First-principles data

At the r²SCAN on r²SCAN+rVV10 geometries level, a surface Hf atom (bonded to 6 O, and to Cl of the adsorbate; 1.3 Å below the adsorbate-free surface's top heavy atom; one of 3 alike) beside reacted SOCl2 (split into ClOS (on Hf and O) and Cl (on Hf)) on bare m-HfO₂(1̄11) surface (surface coverage 0.76 nm⁻²) (remark: other products may be lower) shows a Bader charge of Hf (ground state) of 2.62 e, a Bader charge of Hf (with the core hole, counting its charge) of 2.74 e and a range of the initial-state Hf 4f7/2 shifts over the like atoms (highest less lowest) of 0.51 eV.